Computed values

Crystal  Symmetry  Method  net spin moment [μ_B/atom]
hexagonal TlYO2  P63/mmc, #194  PBE  0.00